First-principles data

Formula; Symmetry; Case; Functional; Electronic density of states near the Fermi level (within about 0.4 eV) [states/eV per atom]
Au8Ag3Ga2; Cmmm, orthorhombic; point defect V_Ag^× (10-fold site), cell size N_atoms = 26; SG4; 0.303
Mg5Pd4In4; P-1, triclinic; point defect V_Pd^×, cell size N_atoms = 26; GGA-PBEsol; 0.296